First-principles data

At the r2SCAN+rVV10 level, LiMg2P2 [I4/mmm] shows a formation enthalpy of -0.45 eV atom⁻¹.
At the GGA-PBEsol level, MoZr3N4 [P-6m2] shows a formation enthalpy of -1.43 eV atom⁻¹.
At the r²SCAN level, LaAu [Cmcm] shows a formation enthalpy of -0.91 eV atom⁻¹.
According to GGA-PBEsol, Cu3La2AlO6 [C2/m] has a formation enthalpy of -2.18 eV atom⁻¹.
At the PET-OMAD-S (machine-learned potential) level, SnCa [Cmcm] shows a formation enthalpy of -0.70 eV atom⁻¹. Measurements on it find a formation enthalpy of -38 kcal/mol, or -0.824 eV/atom (298 K).
At the GGA-PBE level, CuPt-type In0.5Al0.5P shows a formation enthalpy of -0.41 eV atom⁻¹.
At the GGA-PBE level, antiperovskite InTi3C [Pm-3m] shows a formation enthalpy of -0.59 eV atom⁻¹.
At the PBE+SOC level, fluorite-type In2Au shows a formation enthalpy of -0.25 eV atom⁻¹. As measured, In2Au (Fm-3m) has a formation enthalpy of -18 kcal/mol (298.15 K).
According to r²SCAN, Mo2TaCN2 [P-6m2] has a formation enthalpy of -0.70 eV atom⁻¹.
At the GGA-PBEsol level, Ti4C3N [Pm-3m] shows a formation enthalpy of -1.22 eV atom⁻¹.
According to GGA-PBE, Bi2Tl2TeSe3 [Cm] has a formation enthalpy of -0.41 eV atom⁻¹.
At the GGA-PBEsol level, W2TaTi [P4mm] shows a formation enthalpy of -0.02 eV atom⁻¹.
At the SevenNet-l3i5 (machine-learned potential) level, AlIn2NP2 [Imm2] shows a formation enthalpy of -0.24 eV atom⁻¹.
At the GGA-PBE level, Ti2WZrGe4 [I-4m2] (remark: doubtful: it includes the strain energy of another functional's geometry) shows a formation enthalpy of -0.20 eV atom⁻¹.
According to GGA-PBE, GaAlNAs [Pmm2] (remark: doubtful: it includes the strain energy of another functional's geometry) has a formation enthalpy of -0.30 eV atom⁻¹.
At the DFT-LDA level, ZnHg2Te3 [I-4m2] shows a formation enthalpy of -0.18 eV atom⁻¹.
According to MS2, In4P3Bi [P-43m] has a formation enthalpy of -0.07 eV atom⁻¹.
According to MS2, B4PAsSb2 [I-42m] has a formation enthalpy of 0.09 eV atom⁻¹.
According to GGA-PBEsol, AlGa2N3 [I-4m2] has a formation enthalpy of -0.91 eV atom⁻¹.
At the vdW-DF-cx level, NiHfGe [F-43m] shows a formation enthalpy of -0.76 eV atom⁻¹.
According to GGA-PBE, NbHf2C2N [P3m1] has a formation enthalpy of -1.08 eV atom⁻¹.
At the SCAN level, ordered ScSe0.75S0.25 [Pm-3m] (remark: doubtful: it includes the strain energy of another functional's geometry) shows a formation enthalpy of -1.83 eV atom⁻¹.
According to GGA-PBE, IrRhAl2 [P4/mmm] has a formation enthalpy of -0.98 eV atom⁻¹.
At the r²SCAN level, YCsTe2 [R-3m] (remark: doubtful: it includes the strain energy of another functional's geometry) shows a formation enthalpy of -1.67 eV atom⁻¹.